| crystal | space group | system | theory | remark | result |
|---|---|---|---|---|---|
| Sc$_{7}$Te | Cmcm | point defect I$_{Te}$, substitution level 1/4 | r2SCAN+SOC | doubtful: it includes the strain energy of another functional's geometry | substitution energy 1.12 eV |
| HfPtSe$_{2}$Te$_{2}$ | - | two-dimensional structure | HSE06 hybrid DFT | doubtful | EA 4.55 eV |